Within DFT-HSE06, TiIr2Ga (I4/mmm) (-1% uniaxial strain along [001]) is found to have a computed E_gap of 0.00 eV.
TaIn2 (P6222) was studied in DFT-HSE06, where its computed E_gap equals 0.00 eV.
Cs2LiRhF6 (P-3m1) (uniaxial [11-20] strain of -1%) was studied in DD-r2SCANH, where its computed E_gap equals 7.81 eV.
Within DFT-r2SCAN, ordered Mg0.25Cd0.75S0.75Te0.25 (P3m1) is found to have a computed E_gap of 0.41 eV.